Calculated properties

| Compound | Case | Method | Remark | Electron affinity [eV] |
|---|---|---|---|---|
| MoSTe | two-dimensional crystal, +2% uniaxial strain along the shortest lattice vector, other dimensions fixed | HSE06@PBE | doubtful | 4.60 |